| Compound | Space group | System | Method | Remark | Result |
|---|---|---|---|---|---|
| AlAu2 | Pnma | r2SCAN-optimized geometry with lattice parameters b < a < c | PBEsol + Boltzmann transport with a constant mean free path | the same calculation in r2SCAN missed its lab check | ordinary weak-field Hall coefficient at 295 K (negative if electron-like) (field along a) 2.63 ×10⁻¹⁰ m³/C; ordinary weak-field Hall coefficient at 295 K (negative if electron-like) (field along b) 0.913 ×10⁻¹⁰ m³/C; ordinary weak-field Hall coefficient at 295 K (negative if electron-like) (field along c) 4.81 ×10⁻¹⁰ m³/C; ordinary weak-field Hall coefficient at 295 K (negative if electron-like) (averaged over directions) 2.78 ×10⁻¹⁰ m³/C |
| ScPtGe | Pnma | r2SCAN structure, axes b < a < c | LAK + Boltzmann transport with a constant mean free path | the same calculation in r2SCAN missed its lab check; so anisotropic that a polycrystal's value can lie far from the mean | ordinary weak-field Hall coefficient at 295 K (negative if electron-like) (field along a) 3.40 ×10⁻¹⁰ m³/C; ordinary weak-field Hall coefficient at 295 K (negative if electron-like) (field along b) 2.40 ×10⁻¹⁰ m³/C; ordinary weak-field Hall coefficient at 295 K (negative if electron-like) (field along c) 1.87 ×10⁻¹⁰ m³/C; ordinary weak-field Hall coefficient at 295 K (negative if electron-like) (averaged over directions) 2.56 ×10⁻¹⁰ m³/C |
| L12 Ru3Nb | Pm-3m | - | PBEsol + Boltzmann transport with electron-phonon scattering | the same calculation in r2SCAN missed its lab check on Hall coefficients for a constant mean free path | ordinary weak-field Hall coefficient at 295 K (negative if electron-like) 2.05 ×10⁻¹⁰ m³/C; phonon-limited Hall mobility at 295 K 17 cm²/(V s) |
| NbNiAs | Pnma | r2SCAN structure, axes b < a < c | r²SCAN + Boltzmann transport with a constant relaxation time | this method missed its lab check on Hall coefficients for a constant mean free path | ordinary weak-field Hall coefficient at 295 K (negative if electron-like) (field along a) 13.4 ×10⁻¹⁰ m³/C; ordinary weak-field Hall coefficient at 295 K (negative if electron-like) (field along b) 29.7 ×10⁻¹⁰ m³/C; ordinary weak-field Hall coefficient at 295 K (negative if electron-like) (field along c) -21.5 ×10⁻¹⁰ m³/C; ordinary weak-field Hall coefficient at 295 K (negative if electron-like) (averaged over directions) 7.17 ×10⁻¹⁰ m³/C |
| Cu | Fm-3m | r2SCAN structure | HSE06 + Boltzmann transport with a constant relaxation time | the same calculation in r2SCAN missed its lab check on Hall coefficients for a constant mean free path | ordinary weak-field Hall coefficient at 295 K (negative if electron-like) -0.472 ×10⁻¹⁰ m³/C |
| Sn3GaZr5 | P63/mcm | at the r2SCAN equilibrium geometry | PBEsol + Boltzmann transport with a constant mean free path | the same calculation in r2SCAN missed its lab check; the mean Hall coefficient's sign depends on the scattering that is assumed; may not be converged; so anisotropic that a polycrystal's value can lie far from the mean | ordinary weak-field Hall coefficient at 295 K (negative if electron-like) (field along a) -0.547 ×10⁻¹⁰ m³/C; ordinary weak-field Hall coefficient at 295 K (negative if electron-like) (field along c) 4.32 ×10⁻¹⁰ m³/C; ordinary weak-field Hall coefficient at 295 K (negative if electron-like) (averaged over directions) 1.07 ×10⁻¹⁰ m³/C |
| Re3P4 | C2/m | r2SCAN-relaxed structure, b < c < a | r²SCAN + Boltzmann transport with a constant mean free path | this method missed its lab check; the mean Hall coefficient's sign depends on the scattering that is assumed; the bands' parts of the mean Hall coefficient nearly cancel, so unequal scattering could change even its sign; so anisotropic that a polycrystal's value can lie far from the mean | ordinary weak-field Hall coefficient at 295 K (negative if electron-like) (averaged over directions) -0.874 ×10⁻¹⁰ m³/C |
| Ni2Ta | I4/mmm | at the r2SCAN equilibrium geometry | r²SCAN + spin-orbit coupling + Boltzmann transport with a constant mean free path | the same calculation in r2SCAN missed its lab check; the lattice has imaginary phonons at 295 K in one or more functionals | ordinary weak-field Hall coefficient at 295 K (negative if electron-like) (field along a) 0.772 ×10⁻¹⁰ m³/C; ordinary weak-field Hall coefficient at 295 K (negative if electron-like) (field along c) 1.26 ×10⁻¹⁰ m³/C; ordinary weak-field Hall coefficient at 295 K (negative if electron-like) (averaged over directions) 0.933 ×10⁻¹⁰ m³/C |
| AgZr2 | I4/mmm | - | RPBE + Boltzmann transport with electron-phonon scattering | the same calculation in r2SCAN missed its lab check on Hall coefficients for a constant mean free path | ordinary weak-field Hall coefficient at 295 K (negative if electron-like) (field along a) 4.50 ×10⁻¹⁰ m³/C; ordinary weak-field Hall coefficient at 295 K (negative if electron-like) (field along c) 1.35 ×10⁻¹⁰ m³/C; ordinary weak-field Hall coefficient at 295 K (negative if electron-like) (averaged over directions) 3.45 ×10⁻¹⁰ m³/C; phonon-limited Hall mobility at 295 K (from the means over directions) 14 cm²/(V s) |
| cubic NiP2 | Pa-3 | r2SCAN structure | r²SCAN + Boltzmann transport with a constant mean free path | this method missed its lab check; its Fermi surface is small, so slight doping could change this greatly; it has a gap, or nearly one, in some functional, so may be no metal | ordinary weak-field Hall coefficient at 295 K (negative if electron-like) 236 ×10⁻¹⁰ m³/C |
| cuprostibite (Cu2Sb) | - | at the r2SCAN equilibrium geometry | r²SCAN + spin-orbit coupling + Boltzmann transport with a constant mean free path | the same calculation in r2SCAN missed its lab check | ordinary weak-field Hall coefficient at 295 K (negative if electron-like) (field along a) 1.20 ×10⁻¹⁰ m³/C; ordinary weak-field Hall coefficient at 295 K (negative if electron-like) (field along c) 1.80 ×10⁻¹⁰ m³/C; ordinary weak-field Hall coefficient at 295 K (negative if electron-like) (averaged over directions) 1.40 ×10⁻¹⁰ m³/C |
| NiCaGe | P4/nmm | at the r2SCAN equilibrium geometry | PBEsol + Boltzmann transport with a constant relaxation time | the same calculation in r2SCAN missed its lab check on Hall coefficients for a constant mean free path; so anisotropic that a polycrystal's value can lie far from the mean | ordinary weak-field Hall coefficient at 295 K (negative if electron-like) (field along a) 2.07 ×10⁻¹⁰ m³/C; ordinary weak-field Hall coefficient at 295 K (negative if electron-like) (field along c) 2.04 ×10⁻¹⁰ m³/C; ordinary weak-field Hall coefficient at 295 K (negative if electron-like) (averaged over directions) 2.06 ×10⁻¹⁰ m³/C |
| Bi3Ba2 | Immm | relaxed using the r2SCAN functional, a the shortest axis and c the longest | HSE06 + Boltzmann transport with a constant mean free path | the same calculation in r2SCAN missed its lab check; without dispersion, so weakly bound layers or chains may lie too far apart; a component's sign depends on the scattering that is assumed; so anisotropic that a polycrystal's value can lie far from the mean | ordinary weak-field Hall coefficient at 295 K (negative if electron-like) (field along a) -1.62 ×10⁻¹⁰ m³/C; ordinary weak-field Hall coefficient at 295 K (negative if electron-like) (field along b) 29.3 ×10⁻¹⁰ m³/C; ordinary weak-field Hall coefficient at 295 K (negative if electron-like) (field along c) 5.63 ×10⁻¹⁰ m³/C; ordinary weak-field Hall coefficient at 295 K (negative if electron-like) (averaged over directions) 11.1 ×10⁻¹⁰ m³/C |
| AlRhLi2 | F-43m | - | PBEsol + Boltzmann transport with electron-phonon scattering | the same calculation in r2SCAN missed its lab check on Hall coefficients for a constant mean free path | ordinary weak-field Hall coefficient at 295 K (negative if electron-like) 0.361 ×10⁻¹⁰ m³/C; phonon-limited Hall mobility at 295 K 5.1 cm²/(V s) |
| monoclinic CoGe | - | r2SCAN-relaxed structure, b < c < a | HSE06 + Boltzmann transport with a constant mean free path | the same calculation in r2SCAN missed its lab check; so anisotropic that a polycrystal's value can lie far from the mean | ordinary weak-field Hall coefficient at 295 K (negative if electron-like) (averaged over directions) 0.270 ×10⁻¹⁰ m³/C |
| Hf2NiP | P21/m | r2SCAN structure, axes b < a < c | LAK + Boltzmann transport with a constant relaxation time | the same calculation in r2SCAN missed its lab check on Hall coefficients for a constant mean free path; a component's sign depends on the scattering that is assumed; so anisotropic that a polycrystal's value can lie far from the mean | ordinary weak-field Hall coefficient at 295 K (negative if electron-like) (averaged over directions) 4.22 ×10⁻¹⁰ m³/C |
| Cu2SnTe3 | Imm2 | r2SCAN structure, axes a < c < b | r²SCAN + spin-orbit coupling + Boltzmann transport with a constant mean free path | the same calculation in r2SCAN missed its lab check; without dispersion, so weakly bound layers or chains may lie too far apart; its Fermi surface is small, so slight doping could change this greatly; it has a gap, or nearly one, in some functional, so may be no metal; a component's sign depends on the scattering that is assumed; so anisotropic that a polycrystal's value can lie far from the mean | ordinary weak-field Hall coefficient at 295 K (negative if electron-like) (field along a) -65.4 ×10⁻¹⁰ m³/C; ordinary weak-field Hall coefficient at 295 K (negative if electron-like) (field along b) 2.98 ×10⁻¹⁰ m³/C; ordinary weak-field Hall coefficient at 295 K (negative if electron-like) (field along c) -96.5 ×10⁻¹⁰ m³/C; ordinary weak-field Hall coefficient at 295 K (negative if electron-like) (averaged over directions) -53.0 ×10⁻¹⁰ m³/C |
| Ga2Au | Fm-3m | at the r2SCAN equilibrium geometry | PBEsol + Boltzmann transport with a constant relaxation time | the same calculation in r2SCAN missed its lab check on Hall coefficients for a constant mean free path | ordinary weak-field Hall coefficient at 295 K (negative if electron-like) 0.827 ×10⁻¹⁰ m³/C |
| Pd7P3 | R-3 | at the r2SCAN equilibrium geometry | r²SCAN + Boltzmann transport with a constant relaxation time | this method missed its lab check on Hall coefficients for a constant mean free path; the mean Hall coefficient's sign depends on the scattering that is assumed | ordinary weak-field Hall coefficient at 295 K (negative if electron-like) (field along a) -5.18 ×10⁻¹⁰ m³/C; ordinary weak-field Hall coefficient at 295 K (negative if electron-like) (field along c) -2.94 ×10⁻¹⁰ m³/C; ordinary weak-field Hall coefficient at 295 K (negative if electron-like) (averaged over directions) -4.43 ×10⁻¹⁰ m³/C |
| Mg3Pd | P63/mmc | r2SCAN structure | PBEsol + Boltzmann transport with a constant mean free path | the same calculation in r2SCAN missed its lab check; a component's sign depends on the scattering that is assumed | ordinary weak-field Hall coefficient at 295 K (negative if electron-like) (field along a) -0.252 ×10⁻¹⁰ m³/C; ordinary weak-field Hall coefficient at 295 K (negative if electron-like) (field along c) 0.623 ×10⁻¹⁰ m³/C; ordinary weak-field Hall coefficient at 295 K (negative if electron-like) (averaged over directions) 0.040 ×10⁻¹⁰ m³/C |
| IrLaAs | I41md | at the r2SCAN equilibrium geometry | PBEsol + Boltzmann transport with a constant relaxation time | the same calculation in r2SCAN missed its lab check on Hall coefficients for a constant mean free path; a component's sign depends on the scattering that is assumed | ordinary weak-field Hall coefficient at 295 K (negative if electron-like) (field along a) 2.46 ×10⁻¹⁰ m³/C; ordinary weak-field Hall coefficient at 295 K (negative if electron-like) (field along c) -0.982 ×10⁻¹⁰ m³/C; ordinary weak-field Hall coefficient at 295 K (negative if electron-like) (averaged over directions) 1.31 ×10⁻¹⁰ m³/C |
| Re3B | Cmcm | at the r2SCAN equilibrium geometry, lattice constants ordered a < c < b | HSE06 + Boltzmann transport with a constant mean free path | the same calculation in r2SCAN missed its lab check; so anisotropic that a polycrystal's value can lie far from the mean | ordinary weak-field Hall coefficient at 295 K (negative if electron-like) (field along a) -2.43 ×10⁻¹⁰ m³/C; ordinary weak-field Hall coefficient at 295 K (negative if electron-like) (field along b) 0.124 ×10⁻¹⁰ m³/C; ordinary weak-field Hall coefficient at 295 K (negative if electron-like) (field along c) -1.54 ×10⁻¹⁰ m³/C; ordinary weak-field Hall coefficient at 295 K (negative if electron-like) (averaged over directions) -1.28 ×10⁻¹⁰ m³/C |
| Ir3Y5 | P63/mcm | at the r2SCAN equilibrium geometry | PBEsol + Boltzmann transport with a constant mean free path | the same calculation in r2SCAN missed its lab check; the structure isn't fully relaxed; the mean Hall coefficient's sign depends on the scattering that is assumed | ordinary weak-field Hall coefficient at 295 K (negative if electron-like) (field along a) -6.14 ×10⁻¹⁰ m³/C; ordinary weak-field Hall coefficient at 295 K (negative if electron-like) (field along c) 1.14 ×10⁻¹⁰ m³/C; ordinary weak-field Hall coefficient at 295 K (negative if electron-like) (averaged over directions) -3.71 ×10⁻¹⁰ m³/C |
| Pt3Nb | P21/m | relaxed using the r2SCAN functional, a the shortest axis and c the longest | PBEsol + Boltzmann transport with a constant relaxation time | the same calculation in r2SCAN missed its lab check on Hall coefficients for a constant mean free path; the mean Hall coefficient's sign depends on the scattering that is assumed; so anisotropic that a polycrystal's value can lie far from the mean | ordinary weak-field Hall coefficient at 295 K (negative if electron-like) (averaged over directions) 1.34 ×10⁻¹⁰ m³/C |
| Al4NiY | Cmcm | at the r2SCAN equilibrium geometry, lattice constants ordered a < c < b | HSE06 + Boltzmann transport with a constant mean free path | the same calculation in r2SCAN missed its lab check; so anisotropic that a polycrystal's value can lie far from the mean | ordinary weak-field Hall coefficient at 295 K (negative if electron-like) (field along a) 2.11 ×10⁻¹⁰ m³/C; ordinary weak-field Hall coefficient at 295 K (negative if electron-like) (field along b) 1.36 ×10⁻¹⁰ m³/C; ordinary weak-field Hall coefficient at 295 K (negative if electron-like) (field along c) 2.21 ×10⁻¹⁰ m³/C; ordinary weak-field Hall coefficient at 295 K (negative if electron-like) (averaged over directions) 1.89 ×10⁻¹⁰ m³/C |
| AgHf2 | I4/mmm | at the r2SCAN equilibrium geometry | PBEsol + Boltzmann transport with a constant relaxation time | the same calculation in r2SCAN missed its lab check on Hall coefficients for a constant mean free path | ordinary weak-field Hall coefficient at 295 K (negative if electron-like) (field along a) 7.19 ×10⁻¹⁰ m³/C; ordinary weak-field Hall coefficient at 295 K (negative if electron-like) (field along c) 3.21 ×10⁻¹⁰ m³/C; ordinary weak-field Hall coefficient at 295 K (negative if electron-like) (averaged over directions) 5.86 ×10⁻¹⁰ m³/C |
| Heusler InAg2Y | - | at the r2SCAN equilibrium geometry | PBEsol + Boltzmann transport with a constant relaxation time | the same calculation in r2SCAN missed its lab check on Hall coefficients for a constant mean free path; the mean Hall coefficient's sign depends on the scattering that is assumed | ordinary weak-field Hall coefficient at 295 K (negative if electron-like) -0.196 ×10⁻¹⁰ m³/C |
| Pt2La3 | R-3 | at the r2SCAN equilibrium geometry | r²SCAN + Boltzmann transport with a constant mean free path | this method missed its lab check; the mean Hall coefficient's sign depends on the scattering that is assumed; the bands' parts of the mean Hall coefficient nearly cancel, so unequal scattering could change even its sign | ordinary weak-field Hall coefficient at 295 K (negative if electron-like) (field along a) -1.95 ×10⁻¹⁰ m³/C; ordinary weak-field Hall coefficient at 295 K (negative if electron-like) (field along c) 2.42 ×10⁻¹⁰ m³/C; ordinary weak-field Hall coefficient at 295 K (negative if electron-like) (averaged over directions) -0.497 ×10⁻¹⁰ m³/C |
| L12 Ir3V | - | at the r2SCAN equilibrium geometry | r²SCAN + Boltzmann transport with a constant relaxation time | this method missed its lab check on Hall coefficients for a constant mean free path | ordinary weak-field Hall coefficient at 295 K (negative if electron-like) 3.20 ×10⁻¹⁰ m³/C |
| Ru2CaGe2 | I4/mmm | at the r2SCAN equilibrium geometry | HSE06 + Boltzmann transport with a constant relaxation time | the same calculation in r2SCAN missed its lab check on Hall coefficients for a constant mean free path; so anisotropic that a polycrystal's value can lie far from the mean | ordinary weak-field Hall coefficient at 295 K (negative if electron-like) (field along a) -14.0 ×10⁻¹⁰ m³/C; ordinary weak-field Hall coefficient at 295 K (negative if electron-like) (field along c) 3.05 ×10⁻¹⁰ m³/C; ordinary weak-field Hall coefficient at 295 K (negative if electron-like) (averaged over directions) -8.30 ×10⁻¹⁰ m³/C |
| SnRhHf | P-62c | at the r2SCAN equilibrium geometry | r²SCAN + spin-orbit coupling + Boltzmann transport with a constant mean free path | the same calculation in r2SCAN missed its lab check; so anisotropic that a polycrystal's value can lie far from the mean | ordinary weak-field Hall coefficient at 295 K (negative if electron-like) (field along a) -4.46 ×10⁻¹⁰ m³/C; ordinary weak-field Hall coefficient at 295 K (negative if electron-like) (field along c) -28.8 ×10⁻¹⁰ m³/C; ordinary weak-field Hall coefficient at 295 K (negative if electron-like) (averaged over directions) -12.6 ×10⁻¹⁰ m³/C |
| NiB | Cmcm | r2SCAN structure, axes a < c < b | r²SCAN + Boltzmann transport with a constant relaxation time | this method missed its lab check on Hall coefficients for a constant mean free path | ordinary weak-field Hall coefficient at 295 K (negative if electron-like) (field along a) 0.486 ×10⁻¹⁰ m³/C; ordinary weak-field Hall coefficient at 295 K (negative if electron-like) (field along b) 3.20 ×10⁻¹⁰ m³/C; ordinary weak-field Hall coefficient at 295 K (negative if electron-like) (field along c) 1.68 ×10⁻¹⁰ m³/C; ordinary weak-field Hall coefficient at 295 K (negative if electron-like) (averaged over directions) 1.79 ×10⁻¹⁰ m³/C |